DFT (r2SCAN) predicts that In2Au2Sr [Pnma] (r2SCAN structure, axes b < a < c) has an a-axis ρ₀λ figure of merit in the constant-mean-free-path approximation of 24.1 ×10⁻¹⁶ Ω m², a resistivity–mean free path product for transport along b, constant-λ approximation of 14.6 ×10⁻¹⁶ Ω m², a product of bulk resistivity and electron mean free path for current along c, with constant mean free path of 27.3 ×10⁻¹⁶ Ω m² and a resistivity scaling figure of merit ρλ (constant-λ approximation, from orientation-averaged σ) of 20.5 ×10⁻¹⁶ Ω m².

DFT (r2SCAN) gives SnAuLa [P63mc] (r2SCAN structure) (remark: its Fermi surface is small, so slight doping could change this greatly) an a-axis ρ₀λ figure of merit in the constant-mean-free-path approximation of 228 ×10⁻¹⁶ Ω m², a product of bulk resistivity and electron mean free path for current along c, with constant mean free path of 428 ×10⁻¹⁶ Ω m² and a resistivity scaling figure of merit ρλ (constant-λ approximation, from orientation-averaged σ) of 270 ×10⁻¹⁶ Ω m².

hybrid DFT (HSE06) predicts that Cd4Pt2Sr [P42/mnm] (r2SCAN structure) has an a-axis ρ₀λ figure of merit in the constant-mean-free-path approximation of 17.5 ×10⁻¹⁶ Ω m², a product of bulk resistivity and electron mean free path for current along c, with constant mean free path of 11.6 ×10⁻¹⁶ Ω m² and a resistivity scaling figure of merit ρλ (constant-λ approximation, from orientation-averaged σ) of 14.9 ×10⁻¹⁶ Ω m².

LAK gives IrTiSi [Pnma] (r2SCAN structure, axes b < a < c) an a-axis ρ₀λ figure of merit in the constant-mean-free-path approximation of 23.5 ×10⁻¹⁶ Ω m², a resistivity–mean free path product for transport along b, constant-λ approximation of 16.9 ×10⁻¹⁶ Ω m², a product of bulk resistivity and electron mean free path for current along c, with constant mean free path of 15.2 ×10⁻¹⁶ Ω m² and a resistivity scaling figure of merit ρλ (constant-λ approximation, from orientation-averaged σ) of 17.9 ×10⁻¹⁶ Ω m².

DFT (r2SCAN) gives Zn11Y3 [Immm] (r2SCAN structure, axes a < b < c) an a-axis ρ₀λ figure of merit in the constant-mean-free-path approximation of 11.5 ×10⁻¹⁶ Ω m², a resistivity–mean free path product for transport along b, constant-λ approximation of 21.1 ×10⁻¹⁶ Ω m², a product of bulk resistivity and electron mean free path for current along c, with constant mean free path of 18.8 ×10⁻¹⁶ Ω m² and a resistivity scaling figure of merit ρλ (constant-λ approximation, from orientation-averaged σ) of 16.0 ×10⁻¹⁶ Ω m².

DFT (r2SCAN) gives Cu2KSe2 [I4/mmm] (r2SCAN structure) an a-axis ρ₀λ figure of merit in the constant-mean-free-path approximation of 17.6 ×10⁻¹⁶ Ω m², a product of bulk resistivity and electron mean free path for current along c, with constant mean free path of 94.2 ×10⁻¹⁶ Ω m² and a resistivity scaling figure of merit ρλ (constant-λ approximation, from orientation-averaged σ) of 24.1 ×10⁻¹⁶ Ω m².

hybrid DFT (HSE06) gives ZrSi2 [Cmcm] (r2SCAN structure, axes c < a < b) an a-axis ρ₀λ figure of merit in the constant-mean-free-path approximation of 22.0 ×10⁻¹⁶ Ω m², a resistivity–mean free path product for transport along b, constant-λ approximation of 41.8 ×10⁻¹⁶ Ω m², a product of bulk resistivity and electron mean free path for current along c, with constant mean free path of 18.3 ×10⁻¹⁶ Ω m² and a resistivity scaling figure of merit ρλ (constant-λ approximation, from orientation-averaged σ) of 24.2 ×10⁻¹⁶ Ω m².

r2SCAN with spin–orbit coupling gives Pt4La3 [R-3] (r2SCAN structure) an a-axis ρ₀λ figure of merit in the constant-mean-free-path approximation of 43.2 ×10⁻¹⁶ Ω m², a product of bulk resistivity and electron mean free path for current along c, with constant mean free path of 21.1 ×10⁻¹⁶ Ω m² and a resistivity scaling figure of merit ρλ (constant-λ approximation, from orientation-averaged σ) of 32.0 ×10⁻¹⁶ Ω m².

DFT (PBEsol) predicts that ReLu2C2 [Pnma] (r2SCAN structure, axes b < a < c) has an a-axis ρ₀λ figure of merit in the constant-mean-free-path approximation of 22.8 ×10⁻¹⁶ Ω m², a resistivity–mean free path product for transport along b, constant-λ approximation of 22.7 ×10⁻¹⁶ Ω m², a product of bulk resistivity and electron mean free path for current along c, with constant mean free path of 30.9 ×10⁻¹⁶ Ω m² and a resistivity scaling figure of merit ρλ (constant-λ approximation, from orientation-averaged σ) of 24.9 ×10⁻¹⁶ Ω m².

r2SCAN with spin–orbit coupling gives Sn3NiHf5 [P63/mcm] (r2SCAN structure) an a-axis ρ₀λ figure of merit in the constant-mean-free-path approximation of 32.3 ×10⁻¹⁶ Ω m², a product of bulk resistivity and electron mean free path for current along c, with constant mean free path of 10.0 ×10⁻¹⁶ Ω m² and a resistivity scaling figure of merit ρλ (constant-λ approximation, from orientation-averaged σ) of 18.5 ×10⁻¹⁶ Ω m².

hybrid DFT (HSE06) gives SnNi2Hf2 [P4/mbm] (remark: not checked against measurements; the lattice has imaginary phonons at 295 K in one or more functionals) an a-axis ρ₀λ figure of merit in the constant-mean-free-path approximation of 47.7 ×10⁻¹⁶ Ω m², a product of bulk resistivity and electron mean free path for current along c, with constant mean free path of 8.00 ×10⁻¹⁶ Ω m² and an orientation-averaged ρ₀λ figure of merit in the constant-mean-free-path approximation of 18.0 ×10⁻¹⁶ Ω m².

DFT (r2SCAN) gives ScRu3C [Pm-3m] (remark: not checked against measurements) a product of bulk resistivity and electron mean free path, ρ₀λ, for constant mean free path of 13.0 ×10⁻¹⁶ Ω m².